Calculated properties

CoAlV2O8 (space group Cm, no. 8) by r2SCAN -> static ε_r 17.8
BST 50/50 (BaSrTi2O6) (space group R3m, no. 160) by r2SCAN -> static ε_r 74.9; vs measured: Ba0.5Sr0.5TiO3 (alloy, Pm-3m): static permittivity 1164 (ceramic, 298 K)
LiPt2S3 (space group P63mc) by r2SCAN+rVV10 -> static ε_r 17.6
Li2WO4 (space group R-3) by r2SCAN -> static ε_r 5.0; vs measured: static permittivity 5.5 (ceramic, at microwave frequency, sintered at 640 C)
half-Heusler TiIrSb by r2SCAN+rVV10 -> static ε_r 24.0
potassium enneahydridorhenate (K2ReH9) (space group P-62m, no. 189) by r2SCAN -> static ε_r 6.9
bismuth selenide iodide (BiSeI) (space group Pnma, no. 62) by r2SCAN+rVV10 -> static ε_r 23.5
ZrTi2S6 (space group R-3, no. 148) by r2SCAN+rVV10 -> static ε_r 72.1